Computed values

[Ru(SO4)2(H2O)4]²⁻(aq) (octahedral, singlet, ligand bound by 2 sulfuryl O; ligand, in any protonation state: sulfate) was studied in ωB97M-V/SMD//B3LYP-D4 with no outer waters, where its IAO-derived charge on the ruthenium atom equals 0.88 e, its average IAO charge per SO4 ligand equals -1.60 e, its mean IAO partial charge on the H₂O ligands equals 0.08 e and its maximum hydrogen IAO charge equals 0.422 e.